formula, case, functional, remark, (+1/0) charge transition level above the VBM of 4H-SiC [eV]
carbon in place of silicon close to where SiO2 meets the polar surfaces of the 4H polytype of SiC, "within the 4H-SiC layer, 3.8 Å from its C-polar (000-1) face adjoining SiO2 at interface 2, site bonded to 4 C", HISS, one site in one model; one charge is only metastable; its depth differs with its charge; the same calculation in HSE06 missed its lab check, -0.01